{"formula": "freestanding (100)-oriented cubic Fm-3m HfO2 thin film with a thickness of 5 cation layers", "case": "clean surface, symmetry-constrained", "xc": "r2SCAN+rVV10", "remark": "not checked against measurements; keeps its phase only while its symmetry is held; the k-mesh can miss a band edge", "E_vac − E_CBM(bulk) averaged over both faces [eV]": 3.79}
{"formula": "a free-standing (201) film of 7 cation layers cut from antipolar orthorhombic (Pbca) ZrO2", "case": "indexed on a 10.1 × 5.3 × 5.1 Å cell, bare", "xc": "r2SCAN+rVV10", "remark": "not checked against measurements; the k-mesh can miss a band edge", "E_vac − E_CBM(bulk) averaged over both faces [eV]": 2.00}
{"formula": "free-standing brookite TiO2(100) slab with 6 cation layers", "case": "Miller indices referred to a 9.2 × 5.4 × 5.1 Å cell, under +2% biaxial strain, clean surfaces", "xc": "one-shot HSE06 on r2SCAN+rVV10 orbitals and geometries", "remark": "not checked against measurements; one-shot gaps come out too wide in this compound; the k-mesh can miss a band edge", "average electron affinity (EA) of the top and bottom surfaces [eV]": 4.59, "calculated band gap (counting any surface states) [eV]": 4.23}
{"formula": "freestanding Hf0.5Zr0.5O2 membrane with (100) faces and 4 cation layers, derived from the polar oIII polymorph (Pca2_1)", "case": "c-axis polarization, plane-by-plane Hf/Zr alternation, top and bottom each with 2 × (2 F in place of one O) per 26 Å² cell", "xc": "one-shot HSE06 on r2SCAN+rVV10 orbitals and geometries", "remark": "not checked against measurements; the k-mesh can miss a band edge", "electron affinity from the bulk CBM at the positive polar surface [eV]": 4.45, "Eea relative to the bulk conduction-band edge (negatively polarised face) [eV]": 4.48}